Simulation summary

Calculations on CaSn2I6 in R-3m with r2SCAN+rVV10 yield a V_zz(Ca) of 0.20 ×10²¹ V/m², a (V_xx − V_yy)/V_zz at the Ca site of 0.00, a Ca quadrupolar coupling constant C_Q (absolute value) of 0.199 MHz, a highest nuclear quadrupole resonance frequency of calcium of 0.043 MHz, a V_zz(Sn) of 0.70 ×10²¹ V/m² and a (V_xx − V_yy)/V_zz at the Sn site of 0.00. With r2SCAN, we obtain for BaAu₄Ga₂Al in R3̄m, #166 a distance between the nearest gold and gallium atoms of 2.59 Å, a distance between the nearest gold and aluminum atoms of 2.60 Å and a distance between the nearest barium and gold atoms of 3.45 Å.